DFT results

amorphous InGaZnO<sub>4</sub> generated with a cooling rate of 270 K/ps, O atom (neighbours Zn at 1.89 Å (which has 4 O), Zn at 1.97 Å (5 O), In at 2.09 Å (6 O)), sample 2, generated by quenching, no defect introduced by r²SCAN (remark: not checked against measurements; a learned potential made the glass) -> initial-state O 1s core-level shift (CLS) from the mean O binding energy in the defect-free film -0.46 eV